* PtSi contact to Si(111), with Al segregated at the interface: r2SCAN meta-GGA energy per unit interface area 0.56 J/m^2
* TiSi contact to c-BN(110): r2SCAN meta-GGA energy per unit interface area 2.90 J/m^2
* YAs contact to Ge(111): r2SCAN meta-GGA energy per unit interface area 0.23 J/m^2
* ScNiGa2 contact to AlP(001): r2SCAN meta-GGA energy per unit interface area 0.71 J/m^2
* Mg3La contact to Si(110): r2SCAN meta-GGA energy per unit interface area -0.62 J/m^2
* Zr2Cu contact to InAlP2(001): r2SCAN meta-GGA energy per unit interface area -1.10 J/m^2
* Hf3Si2 on GaAs(110): r2SCAN meta-GGA energy per unit interface area 0.88 J/m^2
* Ni2In3 contact to 6H-SiC(000-1): r2SCAN meta-GGA energy per unit interface area 1.64 J/m^2
* PtGe contact to SiGe(110): r2SCAN meta-GGA energy per unit interface area 0.38 J/m^2
* VPd3 contact to Ge(001): r2SCAN meta-GGA energy per unit interface area -0.20 J/m^2
* HfNi2Si2 contact to InP(110): r2SCAN meta-GGA energy per unit interface area 1.03 J/m^2
* HfSn contact to O-terminated diamond(001): r2SCAN meta-GGA energy per unit interface area -4.12 J/m^2
* Ti3Pt contact to ZnTe(001): r2SCAN meta-GGA energy per unit interface area 0.45 J/m^2
* CuGa2 on c-BN(110): r2SCAN meta-GGA energy per unit interface area 3.61 J/m^2
* ScAl3 contact to 6H-SiC(0001): r2SCAN meta-GGA energy per unit interface area 1.63 J/m^2
* Al on β-Ga2O3(100): r2SCAN meta-GGA energy per unit interface area -4.44 J/m^2
* Sr on c-BN(110): r2SCAN meta-GGA energy per unit interface area 2.78 J/m^2
* Er3Si5 contact to Si(001), with Be segregated at the interface: r2SCAN meta-GGA energy per unit interface area 0.81 J/m^2
* Nb contact to O-terminated diamond(001): r2SCAN meta-GGA energy per unit interface area -4.80 J/m^2
* Ti5Ge3 contact to CdSe(0001): r2SCAN meta-GGA energy per unit interface area -0.15 J/m^2
* Ti3Au contact to Si(001): r2SCAN meta-GGA energy per unit interface area 0.09 J/m^2
* FeB4 on 3C-SiC(110): r2SCAN meta-GGA energy per unit interface area 2.33 J/m^2
* ErS contact to c-BN(110): r2SCAN meta-GGA energy per unit interface area 2.31 J/m^2
* VP on 4H-SiC(0001): r2SCAN meta-GGA energy per unit interface area 1.27 J/m^2